First-principles data

1. ZrSSe [P3m1, No. 156], nanosheet, 3-layer: r2SCAN (remark: doubtful) ionisation energy 6.06 eV
2. SnCSi [P3m1], (11-20) surface, 7.3 Å film: PBEsol ionisation energy 4.79 eV
3. Hf2Zr2P4ICl3, nanosheet: r2SCAN (remark: doubtful) ionisation energy 5.86 eV
4. BiSbSe2Te [R3m, No. 160], nanosheet, 2-layer: PBEsol (remark: doubtful) ionisation energy 5.30 eV